First-principles data

Task: estimate the DFT (PBEsol) result for baddeleyite TiO2 (under biaxial strain of -1.5% in the (001) plane).
Answer: ΔE vs. the undeformed cell 5.898 meV/atom and mean in-plane stress σ_∥ (positive = tensile) -6.743 GPa

Task: estimate the MEAM (force field) result for C15 TiCo2 (Fd-3m) (+1% biaxial strain in the (110) plane).
Answer: ΔE vs. the undeformed cell 2.471 meV/atom and mean in-plane stress σ_∥ (positive = tensile) 3.221 GPa

Q: What does PET-OMAD-S (machine-learned potential) give for Ge2Si (I-4m2) (+3% shear strain between [001] and [110])?
A: The ΔE vs. the undeformed cell is 3.380 meV/atom and the shear stress is 1.638 GPa.

Q: What does WC give for BaHBrCl (#6) (under biaxial strain of -0.5% in the (001) plane)?
A: The ΔE vs. the undeformed cell is 0.188 meV/atom and the mean in-plane stress σ_∥ (positive = tensile) is -0.227 GPa.